Computed values

Task: estimate the DFT (r2SCAN) result for a (210)-oriented surface of tetragonal Al₈BaCsLaMg₈N₁₆Sr [I4̄].
Answer: valence band maximum below the vacuum level 2.82 eV

Task: estimate the DFT (r2SCAN) result for a (211)-oriented surface of cubic GeOs₄Ti₃ [Im3̄m].
Answer: surface energy σ 3.06 J m-2